Calculated properties

## IrSn2 (Fm-3m)
vdW-DF-cx results
min. optical phonon freq. at Γ (imag. as negative): 144.7 cm⁻¹

## ordered PbS₀.₂₅Se₀.₇₅ (R3̄m)
HSE results
ΔHf: -0.60 eV atom⁻¹

## SnCuMg₂ (P4/mmm), lattice parameters set to Mg₂AuSn values
GGA-PBEsol results
electron-phonon resistivity at 300 K: 10.1 micro-ohm cm

## ordered PbSe₀.₂₅S₀.₅Te₀.₂₅ (Pmmm)
HSE results
crystallographic density Dx: 7.748 g/cm^3
average nearest-neighbor distance: 3.053 Å
lattice constant a: 4.356 Å
lattice parameter b: 6.205 Å
unit-cell edge length c: 8.718 Å
avg. NN distance at the Pb site (6 neighbors): 3.089 Å